Computed values

Crystal, Symmetry, Method, Lowest optical phonon at the zone centre (negative if imaginary) [cm⁻¹]
NiCoP, P4/nmm, MACE-MPA-0 (machine-learned potential), 106.0